optB88-vdW//rev-vdW-DF2 gives Ru(acac)3 on the Al-covered Ru(0001) surface (Al coverage 13.2 nm⁻²) (1.59 nm² cell, acac: acetylacetonate) (remark: the same calculation in rev-vdW-DF2 missed its lab check on clean surfaces; the search may have missed a lower arrangement of the layer; it binds differently on the clean surface) a change in adsorbate binding energy from the clean surface (positive = weakened, negative = strengthened) of 2.26 eV.